First-principles data

Task: estimate the DFT-r2SCAN result for antipolar orthorhombic (Pbca) Hf0.5Zr0.5O2 with Eu on 6.25% of the cation sites and compensating vacancies on 1.56% of the O sites (stress-free, one quasi-random Hf15Zr15Eu2O63 cell) (remark: not checked against measurements).
Answer: shortest cell edge in the pseudocubic setting 5.048 angstrom, intermediate pseudocubic lattice constant 5.114 angstrom and longest pseudocubic axis 5.269 angstrom

Q: What does r2SCAN+rVV10 give for P21/c Hf0.25Zr0.75O2 with 3.12% of the cations replaced by Si (zero stress, one Zr24Hf7SiO64 special quasirandom structure (SQS)) (remark: not checked against measurements)?
A: The shortest cell edge in the pseudocubic setting is 5.143 angstrom, the intermediate pseudocubic lattice constant is 5.178 angstrom and the longest pseudocubic axis is 5.328 angstrom.

Q: What does DFT (LDA) give for antipolar orthorhombic (Pbca) HfO2 with Y on 12.5% of the cation sites and compensating vacancies on 3.12% of the O sites (clamped to the polar phase's (111) plane at -2% biaxial strain, in its own lowest orientation, one quasi-random Hf28Y4O62 cell) (remark: not checked against measurements)?
A: The shortest cell edge in the pseudocubic setting is 4.997 angstrom, the intermediate pseudocubic lattice constant is 5.036 angstrom and the longest pseudocubic axis is 5.124 angstrom.

Task: estimate the DFT-PBEsol result for t-Hf0.5Zr0.5O2 (space group P42/nmc) co-doped with 6.25% La and 6.25% Gd on cation sites plus 3.12% compensating V_O per O site (zero stress, one Hf14Zr14La2Gd2O62 special quasirandom structure (SQS)) (remark: not checked against measurements).
Answer: shortest cell edge in the pseudocubic setting 5.122 angstrom, intermediate pseudocubic lattice constant 5.123 angstrom and longest pseudocubic axis 5.165 angstrom

Q: What does DFT (LDA) give for Al,V co-doped antipolar orthorhombic Pbca ZrO2 with 3.12% Al and 3.12% V on the cation sites (zero stress, one Zr30AlVO64 special quasirandom structure (SQS)) (remark: not checked against measurements)?
A: The shortest cell edge in the pseudocubic setting is 4.967 angstrom, the intermediate pseudocubic lattice constant is 5.012 angstrom and the longest pseudocubic axis is 5.183 angstrom.

Q: What does DFT-r2SCAN give for nonpolar orthorhombic Pbcn HfO2 co-doped with 12.5% Gd on the cation sublattice and 6.25% F on the anion sublattice (zero stress, one Hf28Gd4O60F4 special quasirandom structure (SQS)) (remark: not checked against measurements)?
A: The shortest cell edge in the pseudocubic setting is 4.997 angstrom, the intermediate pseudocubic lattice constant is 5.243 angstrom and the longest pseudocubic axis is 5.685 angstrom.

Q: What does r2SCAN+rVV10 give for non-polar orthorhombic (Pbcn) HfO2 with Ca on 6.25% of the cation sites and W on 6.25% of the cation sites (stress-free, one quasi-random Hf28Ca2W2O64 cell) (remark: not checked against measurements)?
A: The shortest cell edge in the pseudocubic setting is 4.910 angstrom, the intermediate pseudocubic lattice constant is 5.208 angstrom and the longest pseudocubic axis is 5.718 angstrom.

Task: estimate the DFT-r2SCAN result for antipolar orthorhombic (Pbca) ZrO2 with In on 6.25% of the cation sites and compensating vacancies on 1.56% of the O sites (clamped to the polar phase's (111) plane at +2% biaxial strain, in its own lowest orientation, one quasi-random Zr30In2O63 cell) (remark: not checked against measurements).
Answer: shortest cell edge in the pseudocubic setting 5.103 angstrom, intermediate pseudocubic lattice constant 5.163 angstrom and longest pseudocubic axis 5.309 angstrom

Task: estimate the DFT-PBEsol result for tetragonal (P42/nmc) ZrO2 with Al on 6.25% of the cation sites and compensating vacancies on 1.56% of the O sites, with the dopants filling adjacent cation planes in turn, normal to the polar phase's c axis (stress-free, Zr30Al2O63 cell) (remark: not checked against measurements).
Answer: shortest cell edge in the pseudocubic setting 5.052 angstrom, intermediate pseudocubic lattice constant 5.058 angstrom and longest pseudocubic axis 5.163 angstrom

Q: What does DFT (LDA) give for polar orthorhombic (Pca21) HfO2 with Sc on 12.5% of the cation sites and compensating vacancies on 3.12% of the O sites (epitaxially strained to the (111) plane of the polar phase at 0% biaxial strain, in its own lowest-energy orientation, single Hf28Sc4O62 SQS) (remark: not checked against measurements)?
A: The shortest cell edge in the pseudocubic setting is 4.991 angstrom, the intermediate pseudocubic lattice constant is 5.019 angstrom and the longest pseudocubic axis is 5.147 angstrom.

Task: estimate the DFT-PBEsol result for Y-doped antipolar orthorhombic Pbca HfO2 with 6.25% Y on the cation sites and 1.56% charge-compensating O vacancies on the O sites (epitaxially strained to the (001) plane of the polar phase at +1% biaxial strain, in its own lowest-energy orientation, single Hf30Y2O63 SQS) (remark: not checked against measurements).
Answer: shortest cell edge in the pseudocubic setting 4.989 angstrom, intermediate pseudocubic lattice constant 5.083 angstrom and longest pseudocubic axis 5.293 angstrom

Q: What does DFT (LDA) give for the non-polar Pbcn phase of HfO2 with 6.25% of the cations replaced by Mg and 12.5% by Nb (zero stress, one Hf26Nb4Mg2O64 special quasirandom structure (SQS)) (remark: not checked against measurements)?
A: The shortest cell edge in the pseudocubic setting is 4.881 angstrom, the intermediate pseudocubic lattice constant is 5.098 angstrom and the longest pseudocubic axis is 5.565 angstrom.

Q: What does r2SCAN+rVV10 give for Sc/Cl co-doped Hf0.5Zr0.5O2 (antipolar o-phase, Pbca, 6.25% Sc on cation sites, 3.12% Cl on anion sites) (zero stress, one Hf15Zr15Sc2O62Cl2 special quasirandom structure (SQS)) (remark: not checked against measurements)?
A: The shortest cell edge in the pseudocubic setting is 5.036 angstrom, the intermediate pseudocubic lattice constant is 5.092 angstrom and the longest pseudocubic axis is 5.267 angstrom.

Q: What does DFT-r2SCAN give for Ca,Ta co-doped antipolar orthorhombic Pbca Hf0.5Zr0.5O2 with 6.25% Ca and 12.5% Ta on the cation sites (zero stress, one Hf13Zr13Ta4Ca2O64 special quasirandom structure (SQS)) (remark: not checked against measurements)?
A: The shortest cell edge in the pseudocubic setting is 5.023 angstrom, the intermediate pseudocubic lattice constant is 5.083 angstrom and the longest pseudocubic axis is 5.248 angstrom.

Q: What does DFT-HSE06 give for Ho-substituted m-phase ZrO2 (P21/c) with a Ho cation fraction of 6.25% and a compensating O-vacancy fraction of 1.56% (zero stress, one Zr30Ho2O63 special quasirandom structure (SQS)) (remark: not checked against measurements)?
A: The shortest cell edge in the pseudocubic setting is 5.181 angstrom, the intermediate pseudocubic lattice constant is 5.206 angstrom and the longest pseudocubic axis is 5.343 angstrom.

Task: estimate the r2SCAN+rVV10 result for antipolar orthorhombic (Pbca) Hf0.5Zr0.5O2 with C on 1.56% of the anion sites and compensating vacancies on 1.56% of the O sites (stress-free, one quasi-random Hf16Zr16CO62 cell) (remark: not checked against measurements).
Answer: shortest cell edge in the pseudocubic setting 5.019 angstrom, intermediate pseudocubic lattice constant 5.088 angstrom and longest pseudocubic axis 5.242 angstrom

Q: What does DFT-r2SCAN give for monoclinic (P21/c) HfO2 with Sr on 6.25% of the cation sites and W on 6.25% of the cation sites (stress-free, one quasi-random Hf28Sr2W2O64 cell) (remark: not checked against measurements)?
A: The shortest cell edge in the pseudocubic setting is 5.143 angstrom, the intermediate pseudocubic lattice constant is 5.205 angstrom and the longest pseudocubic axis is 5.319 angstrom.

Task: estimate the DFT-PBEsol result for N-doped m-HfO2 (P21/c), 3.12% of anion sites substituted, with 1.56% compensating O vacancies (lattice-matched to the (001) plane of the polar phase at -2% biaxial strain, in its own lowest-energy orientation, Hf32O61N2 supercell) (remark: not checked against measurements).
Answer: shortest cell edge in the pseudocubic setting 4.919 angstrom, intermediate pseudocubic lattice constant 5.120 angstrom and longest pseudocubic axis 5.355 angstrom

Task: estimate the DFT-PBEsol result for cation-anion co-doped m-ZrO2 (P21/c), Al on 6.25% of cation sites, H on 3.12% of anion sites (zero stress, one Zr30Al2O62H2 special quasirandom structure (SQS)) (remark: not checked against measurements).
Answer: shortest cell edge in the pseudocubic setting 5.130 angstrom, intermediate pseudocubic lattice constant 5.170 angstrom and longest pseudocubic axis 5.283 angstrom

Q: What does DFT-r2SCAN give for antipolar orthorhombic (Pbca) HfO2 with Si on 3.12% of the cation sites and Ti on 3.12% of the cation sites (stress-free, one quasi-random Hf30SiTiO64 cell) (remark: not checked against measurements)?
A: The shortest cell edge in the pseudocubic setting is 4.987 angstrom, the intermediate pseudocubic lattice constant is 5.054 angstrom and the longest pseudocubic axis is 5.203 angstrom.

Q: What does DFT-r2SCAN give for antipolar orthorhombic (Pbca) Hf0.5Zr0.5O2 with Sn on 6.25% of the cation sites (clamped to the polar phase's (111) plane at 0% biaxial strain, in its own lowest orientation, one quasi-random Hf15Zr15Sn2O64 cell) (remark: not checked against measurements)?
A: The shortest cell edge in the pseudocubic setting is 5.033 angstrom, the intermediate pseudocubic lattice constant is 5.082 angstrom and the longest pseudocubic axis is 5.257 angstrom.

Q: What does r2SCAN+rVV10 give for Y,Ta co-doped antipolar orthorhombic Pbca HfO2 with 6.25% Y and 6.25% Ta on the cation sites (epitaxially strained to the (001) plane of the polar phase at -2% biaxial strain, in its own lowest-energy orientation, single Hf28Y2Ta2O64 SQS) (remark: not checked against measurements)?
A: The shortest cell edge in the pseudocubic setting is 4.929 angstrom, the intermediate pseudocubic lattice constant is 5.134 angstrom and the longest pseudocubic axis is 5.231 angstrom.

Task: estimate the DFT (LDA) result for Ga-substituted m-phase ZrO2 (P21/c) with a Ga cation fraction of 12.5% and a compensating O-vacancy fraction of 3.12% (epitaxially strained to the (111) plane of the polar phase at 0% biaxial strain, in its own lowest-energy orientation, single Zr28Ga4O62 SQS) (remark: not checked against measurements; the monoclinic phase is strongly distorted).
Answer: shortest cell edge in the pseudocubic setting 5.030 angstrom, intermediate pseudocubic lattice constant 5.119 angstrom and longest pseudocubic axis 5.345 angstrom

Task: estimate the DFT-PBEsol result for polar orthorhombic (Pca21) HfO2 with La on 6.25% of the cation sites and compensating vacancies on 1.56% of the O sites (epitaxially strained to the (001) plane of the polar phase at +1% biaxial strain, in its own lowest-energy orientation, single Hf30La2O63 SQS) (remark: not checked against measurements).
Answer: shortest cell edge in the pseudocubic setting 5.023 angstrom, intermediate pseudocubic lattice constant 5.094 angstrom and longest pseudocubic axis 5.312 angstrom